{"compound": "cubic zirconium mononitride(0 0 1)", "system": "thickness t = 13.8 Å", "method": "LDA", "DOS near EF (about ±0.2 eV) [states/eV per atom]": 0.309}
{"compound": "L10 PdNi", "space_group": "P4/mmm", "method": "PBEsol", "volume [Å^3/atom]": 13}
{"compound": "titanium monoaluminide", "space_group": "P-6m2", "system": "neutral N interstitial, 36-atom simulation cell, Ti-rich chemical potentials", "method": "PBE", "formation energy [eV]": -1.7}
{"compound": "manganese bismuthide", "space_group": "P6_3/mmc", "method": "PBE", "formation energy from the elements [eV/atom]": 0.2, "observed": "formation enthalpy = -4.7 kcal/mol, or -0.102 eV/atom (298 K)"}